Q: What does optB88-vdW//r2SCAN+rVV10 give for the reaction [C4H9O3P]H* + RuO4 → [C4H9O3P]ORuO2(OH)* at a full inhibitor layer of butylphosphonic acid (bound by BuPO3H2 → PC4H10O3* + ½ H2; 5.6 per nm²) on bare TiN(100) (1.78 nm² cell) (remark: not checked against measurements; an unconfirmed saddle; its electronic state is in doubt)?
A: The transition-state energy (relative to the separated reactants) is 0.63 eV.

Task: estimate the DFT (LDA) result for planar-constrained hexagonal h-Al0.75Sc0.25N with 8.33% of the cations replaced by Y (stress-free, one quasi-random Al32Sc12Y4N48 cell) (remark: not checked against measurements).
Answer: lattice constant a 3.433 Å and lattice constant c 4.288 Å

Q: What does transition-state theory on HSE06-D3(BJ)//r2SCAN+rVV10 give for HfI4 adsorbed on a full inhibitor layer of acetylacetone (enol) (bound by Hacac + NH2* → C5H7O2* + NH3; 3.4 per nm²) on amorphous Si3N4 surface with 4.3 NH2 nm⁻² and 4.3 NH nm⁻² (1.16 nm² cell, gas at 10 Pa) (remark: not checked against measurements; one patch of a glass that a learned potential made; the slab has a lower form; with estimated vibrations)?
A: The log10 of the equilibrium fractional coverage by the intact molecule, ignoring reactions (250 °C) is -0.3.

Q: What does HSE06 on r2SCAN+rVV10 geometries give for 12.5 cat.% V-doped tetragonal ZrO2 (P42/nmc) with compensating vacancies on 3.12% of cation sites (stress-free, one quasi-random Zr27V4O64 cell) (remark: not checked against measurements; the tetragonal cell is distorted, and is tetragonal only on average)?
A: The highest filled level relative to the polar Pca21 phase's (aligned at the anions) is 0.08 eV and the lowest empty level relative to the polar Pca21 phase's (aligned at the anions) is 0.06 eV.

Q: What does RPBE//rev-vdW-DF2 give for RuH(PF3)3 adsorbed on Ru(0001) (remark: the same calculation in rev-vdW-DF2 missed its lab check; some starts fell apart, so it may be short-lived)?
A: The formation energy (against Ru(s), HF(g), PH3(g) and H2(g)) is -5.15 eV.

Task: estimate the RPBE on r2SCAN geometries result for Ru on Zr's site in amorphous Ru50Zr50 (mean over sites) (remark: not checked against measurements; a learned potential made the glass; only 1 site gave a value).
Answer: substitution energy (against bulk Ru and bulk Zr) 1.81 eV

Task: estimate the r2SCAN+rVV10//rev-vdW-DF2 result for the reaction 29/4 NiSi2(s) + NiCp(NO)(g) → 1/4 Si3N4(s) + 33/4 NiSi(s) + 1/2 SiO2(s) + 5 SiC(s) + 5/2 H2(g) (remark: this method missed its lab check, putting depositions too far uphill).
Answer: electronic reaction energy -11.42 eV, reaction free energy with each gas at 1 bar (200 °C) -11.98 eV, reaction free energy with each gas at 1 bar (300 °C) -11.99 eV and reaction free energy with each gas at 1 bar (400 °C) -12.01 eV

Task: estimate the ωB97M-V result for the gas-phase reaction Ru(hfac)2(CO)2 + H2 → RuH(hfac)(CO)2 + Hhfac (hfac: hexafluoroacetylacetonato) (remark: not checked against measurements; the saddle lies below the separated products; oxidative addition wasn't searched).
Answer: activation enthalpy at 298 K (one step, from separated reactants) 73.8 kJ/mol, Gibbs energy of activation at 298 K and 1 bar (one step, from separated reactants) 109 kJ/mol, Gibbs energy of activation at 500 K and 1 bar (one step, from separated reactants) 135 kJ/mol, Gibbs energy of activation at 700 K and 1 bar (one step, from separated reactants) 161 kJ/mol and activation entropy at 298 K and 1 bar (one step, from separated reactants) -119 J/(mol K)

Task: estimate the DFT-HSE06 result for the point defect Ge_S in 3R-MoS2 (on the 3a site with 3 Mo neighbours at a mean 2.40 Å).
Answer: emission width at 300 K (hole capture at charge -2) 0.20 eV

Q: What does transition-state theory on optB88-vdW//r2SCAN+rVV10 give for the reaction O-H* + AlCl3 → O-AlCl2* + HCl on amorphous SiO2 surface with an OH density of 4.1 nm⁻² (1.45 nm² cell, gas at 10 Pa) (remark: r2SCAN+rVV10 missed its lab check on sticking probabilities; one patch of a glass that a learned potential made; the slab has a lower form)?
A: The log10 of the reverse rate constant in s⁻¹ (250 °C) is 12.0 and the log10 of the reaction probability per collision (250 °C) is 0.0.

Q: What does DD-PBE0 on HSE06 geometries give for the La_Hf–H_i pair in monoclinic HfO2 (charge +1, spin 1/2, about C1 symmetry, nucleus: Hf with 7 O at 2.03 to 2.23 Å, 3.1 Å from the atom with the most spin) (remark: the isotropic part lacks core polarization)?
A: The isotropic ¹⁷⁷Hf hyperfine coupling a is -7.41 MHz and the axial ¹⁷⁷Hf hyperfine coupling b (A∥ = a + 2b) is -0.33 MHz.

Task: estimate the r2SCAN+rVV10 result for HfBr4 adsorbed on H-terminated Si(100)-(2×1) with one H per dimer atom (coverage 0.85 per nm², intact) (remark: not checked against measurements).
Answer: adsorption energy (negative if bound) -0.46 eV

Task: estimate the rev-vdW-DF2//PBE0-D3(BJ) result for the gas-phase reaction Mo2F10 → 2 MoF5 (remark: not checked against measurements; a ground state's spin is unsure).
Answer: dissociation enthalpy at 298 K 95.9 kJ/mol

Q: What does HSE06 + transition-state theory with a kT/h prefactor give for a Si dangling bond (backed by two Si and one O) near the interface of HfO2/SiO2 on Si(001) (0.5 Å into the Si from interface 4, the lower (001) face of Si against SiO2, total charge +1, reaction: Si-H + H on an anion → bare Si + H2) (remark: one path at one site in one model; this method missed its lab check)?
A: The log10 of the zero-point-corrected reverse rate per second (at 125 °C) is 6.2 and the log10 of the zero-point-corrected reverse rate per second (at 400 °C) is 9.2.

Task: estimate the DFT-HSE06 result for hydrogen interstitial (H_i) in a-InGaZnO4 quenched at a rate of 3 K/ps (mean over 3 sites with 1 In + 1 Zn around the site) (remark: a learned potential made the glass; not checked against measurements; in r2SCAN it would probably ionise first at some sites; a larger cell would probably lower r2SCAN's barrier at most sites).
Answer: lowest single-hop barrier (charge -1, from H on metal to a hydroxyl) 1.34 eV

Task: estimate the r2SCAN+rVV10 result for the reaction OH(surface) + 1/2 F2(g) → F(surface) + 1/2 O2(g) + 1/2 H2(g) on hydroxylated monoclinic ZrO2(-111), with 4.5 bridging OH per nm², after replacing 4.5 OH per nm² by F (1.33 nm² cell) (remark: not checked against measurements).
Answer: mean reaction energy (from zero up to this coverage) -0.82 eV

Q: What does rev-vdW-DF2//r2SCAN+rVV10 give for the reaction HfCpCl3 → Hf(C5H5)Cl2* + Cl* (HfCpCl3 = trichloro(cyclopentadienyl)hafnium) at a full inhibitor layer of butanethiol (bound by BuSH → C4H9S* + ½ H2; 6.1 per nm²) on clean Cu(111) surface (1.48 nm² cell) (remark: not checked against measurements; a surface atom is drawn up, over an unknown barrier; from a constrained structure, not a true saddle; its electronic state is in doubt)?
A: The transition-state energy (relative to the separated reactants) is 3.36 eV, the activation barrier (from the adsorbed state) is 3.71 eV and the shift of the transition-state energy by the inhibitor (inhibited less uninhibited surface, each at its best site) is 3.93 eV.

Task: estimate the ωB97M-V//ωB97X-D3(BJ) result for gaseous BMe(PH3) (name: methyl(phosphine)boron) (remark: a ground state's spin is unsure).
Answer: ground-state spin multiplicity 3

Q: What does DFT (LDA) give for a rutile TiO2 supercell (8 formula units) containing 1 oxygen vacancy and 2 Ga substituting for Ti (lowest arrangement found, (101) film clamped to the lattice of IrO2, space group P1, the ideal rutile cell's axes) (remark: not checked against measurements; for one orientation of the dopants)?
A: The lattice constant a is 4.592 Å, the lattice constant b is 4.440 Å, the lattice constant c is 2.957 Å, the volume per formula unit is 30.13 Å³ and the largest deviation of a cell angle from 90° is 1.7 degrees.

Task: estimate the detailed balance with unit sticking on rev-vdW-DF2 result for SiH2(CH3)2 adsorbed on the Mo (110) facet (remark: this method missed its lab check on binding energies; some starts fell apart, so it may be short-lived).
Answer: log10 of the desorption rate constant in s⁻¹ (200 °C) -5.8, log10 of the desorption rate constant in s⁻¹ (300 °C) -1.9 and log10 of the desorption rate constant in s⁻¹ (400 °C) 0.9

Q: What does HISS give for the point defect O_Ge in diamond-cubic Ge (net spin 0 μB at charge 0 and 1 μB at charge -1) (remark: it has rearranged away from the named sites)?
A: The mass-weighted displacement ΔQ between the charge states (0/-1) is 2.74 amu^½ Å and the largest displacement of an atom between the charge states (0/-1) is 0.13 Å.

Q: What does HSE06 ΔSCF on r2SCAN+rVV10 geometries give for a Cl atom (in ClHf; bonded to Hf) of the adsorbed product of the step O-H* + (O)2HfCl2* → (O)3HfCl* + HCl (earlier: HfCl4 binds at O-H and loses Cl as HCl, then the grafted group loses Cl as HCl to another O-H) on hydroxylated (0001) surface of α-Al2O3 with a bridging OH density of 15.3 nm⁻² (coverage 0.73 per nm²) (remark: not checked against measurements; the product may have lower forms)?
A: The core-level Cl 2p3/2 binding-energy shift (relative to Cl bonded to Hf in gaseous HfCl4) is -3.09 eV.

Task: estimate the PBEsol on HSE06 geometries result for the V_In–V_P pair in zinc-blende InP (charge +1, spin 1/2, about Cs symmetry, nucleus: In with 4 P at 2.52 to 2.62 Å, 6.36 Å from the atom with the most spin, mean of 2 alike) (remark: the isotropic part lacks core polarization).
Answer: isotropic ¹¹⁵In hyperfine coupling a 36.5 MHz and axial ¹¹⁵In hyperfine coupling b (A∥ = a + 2b) 5.88 MHz

Task: estimate the r2SCAN with HSE06 band edges result for the point defect K_i in rhombohedral BaTiO3 (in the growth that favours it most, with chemical potentials relative to the elements of 0 eV for K) (remark: a lower state may be missing; not checked against measurements).
Answer: formation energy with Fermi level at valence band top (charge +1) 3.08 eV and formation energy with Fermi level in mid gap 5.05 eV